First-principles data

- clean ruthenium (0001) versus OH-terminated amorphous HfO<sub>2</sub> (6.7 OH/nm²), initial uptake of bis(ethylcyclopentadienyl)ruthenium after the inhibitor butanal (100 Pa; a full layer wherever it stays), precursor gas at 10 Pa: transition-state theory on r2SCAN+rVV10 (no better than guessing on published processes) (remark: this method missed its lab check on sticking probabilities; first steps on ideal surfaces, not a film's selectivity; one patch of a glass that a learned potential made; the limits are for a further step that takes 1 s or no time; this approach missed its lab check on selectivity; uptake on HfO2 is rough; uptake on Ru(0001) is rough) lower limit of log10 of the uptake rate on Ru(0001) over that on HfO2 (150 °C) -12.4, upper limit of log10 of the uptake rate on Ru(0001) over that on HfO2 (150 °C) 2.9